Simulation summary

LAK on r2SCAN geometries run on InGaZnO₄ in the amorphous phase, O atom (bonded to 1 In, 2 Ga and 1 Zn; 2.98 Å from the defect) at an O vacancy holding one H (charge -1; as H on metal; the missing O was bonded to 2 Ga and 1 Zn; nearest metals Ga at 1.6 Å, Zn at 1.6 Å, Ga at 1.9 Å, Zn at 3.6 Å and Ga at 3.8 Å) (remark: such values missed their lab check; a learned potential made the glass; metals trap two of the electrons, and in HSE06 such forms are almost never as stable as charge +1; includes a lasting rearrangement of the glass) finished: ¹⁷O quadrupolar coupling constant C_Q = 3.39 MHz